Computed values

- Pd6ZnSi in I4/mmm: r2SCAN average interband dielectric loss factor ε″ over the 800–2500 nm band 26
- K2MnGeF6 in R-3: r2SCAN+U shifted to the HSE06 gap long-wavelength refractive index 1.60, high-frequency dielectric constant 2.56, RI at 589 nm 1.63, Δn (long-wavelength limit) 0.004, birefringence Δn at 589 nm 0.003, constringence 31
- La2IrS in R-3m: r2SCAN+rVV10 La 5d partial density of states at the Fermi level per eV per La atom 0.77, La 4f partial density of states at the Fermi level per eV per La atom 0.078, Ir 5d partial density of states at the Fermi level per eV per Ir atom 0.081, S 3p partial density of states at the Fermi level per eV per S atom 0.16
- Co2SnTa4Se12 in C2/m: r2SCAN+rVV10 electronic density of states N(E_F) with SO coupling 0.09 per eV per atom